| Crystal | Space group | System | Functional | Calculated band gap [eV] | lab value |
|---|---|---|---|---|---|
| 2H-carborundum | - | shear strain of +1.5% between the [1-100] and [11-20] directions | DD-r²SCANH | 3.47 | unstrained SiC (2H, P63mc): band gap = 3.2 eV |
| ZrMgN2 | R-3m, No. 166 | -1% (0001) biaxial strain | PBEsol0 | 2.58 | - |
| V3NbRu2 | P4/mmm | - | DFT-HSE06 | 0.00 | - |
| Hg3MgTe4 | Amm2, No. 38 | - | DFT (LDA) | 0.00 | - |
| TiZrTe4 | P2/m, No. 10 | - | HSE03+SOC | 0.00 | - |
| TaAuF6 | P4_2/mcm, No. 132 | - | DFT-PBEsol | 1.61 | - |
| Zn2MgS2Se | I-4m2, No. 119 | shear strain of +2.25% between the [110] and [001] directions | DFT-HSE06 | 3.13 | - |
| Zn4CdS3Te2 | R3m, No. 160 | +1.5% (11-20) biaxial strain | vdW-DF-C09 | 0.27 | - |